Calculations on a (100) slab of TaNb2C3 [P4/nmm, No. 129] (7.9 Å film) with hybrid DFT (HSE06) (remark: doubtful) yield a density of electronic states g(E) within roughly 0.2 eV on either side of the Fermi level of 0.243 states/eV per atom. With HISS, we obtain for the (100) surface of SrPdAuSi2 [I-4m2] (4.3 Å film) (remark: doubtful) a density of electronic states g(E) within roughly 0.2 eV on either side of the Fermi level of 0.403 states/eV per atom. Calculations on Ag3Te [P63/mmc] with DFT (LDA) yield a density of electronic states g(E) within roughly 0.2 eV on either side of the Fermi level of 0.213 states/eV per atom. Calculations on LaZrNi2Ge2 [P-3m1, No. 164] with vdW-DF-C09 yield a density of electronic states g(E) within roughly 0.2 eV on either side of the Fermi level of 0.604 states/eV per atom. Calculations on TaRu5Si4 [P4/mmm] with HLE17 (remark: doubtful) yield a density of electronic states g(E) within roughly 0.2 eV on either side of the Fermi level of 0.365 states/eV per atom. Calculations on a (101) slab of Nb4AlB [P4/mcc, No. 124] (5.8 Å film) with vdW-DF2 yield a density of electronic states g(E) within roughly 0.2 eV on either side of the Fermi level of 0.978 states/eV per atom. Calculations on a (10-10) slab of TiNb2Ru3 [P-3m1, No. 164] (3.8 Å film) with r2SCAN+SOC (remark: doubtful) yield a density of electronic states g(E) within roughly 0.2 eV on either side of the Fermi level of 0.845 states/eV per atom. Calculations on MgYPdAu [F-43m, No. 216] with optB86b-vdW yield a density of electronic states g(E) within roughly 0.2 eV on either side of the Fermi level of 0.582 states/eV per atom and a Fermi velocity averaged over the Fermi surface of 6.811 10⁵ m/s. Calculations on a sheet of Mo2ReS5Te [Cm] (2 layers) with r2SCAN+D3(BJ)-ATM+SOC yield a density of electronic states g(E) within roughly 0.2 eV on either side of the Fermi level of 0.400 states/eV per atom. With DFT (PBEsol), we obtain for a slab cut parallel to the (100) plane of WB (about 10 Å thick, with Fe for the outermost W) a density of electronic states g(E) within roughly 0.2 eV on either side of the Fermi level of 0.440 states/eV per atom, a near-EF spin polarization of -19.62 % and a highest spin moment of any atom of 1.782 Bohr magnetons. With DFT (r2SCAN), we obtain for NaPdTl2F6 [I4/mmm, No. 139] a density of electronic states g(E) within roughly 0.2 eV on either side of the Fermi level of 0.507 states/eV per atom. Calculations on a (110) slab of RhPd4Ni4 [I4/mmm, No. 139] (11.2 Å film) with r2SCAN+rVV10 yield a density of electronic states g(E) within roughly 0.2 eV on either side of the Fermi level of 1.003 states/eV per atom and a highest spin moment of any atom of 1.084 Bohr magnetons. Calculations on a (100) slab of Ba2TaAs3 [Cmcm, No. 63] (12.8 Å film) with hybrid DFT (HSE06) (remark: doubtful) yield a density of electronic states g(E) within roughly 0.2 eV on either side of the Fermi level of 0.248 states/eV per atom. Calculations on a (010) slab of Ag2Cu3In [Cm, No. 8] (7.6 Å film) with hybrid DFT (HSE06) (remark: doubtful) yield a density of electronic states g(E) within roughly 0.2 eV on either side of the Fermi level of 0.327 states/eV per atom. Calculations on SrIn5 [P6/mmm, No. 191] with BLYP yield a density of electronic states g(E) within roughly 0.2 eV on either side of the Fermi level of 0.486 states/eV per atom. With hybrid DFT (HSE06), we obtain for SrCaAuAl [Amm2, No. 38] a density of electronic states g(E) within roughly 0.2 eV on either side of the Fermi level of 0.692 states/eV per atom and a Fermi velocity averaged over the Fermi surface of 5.239 10⁵ m/s.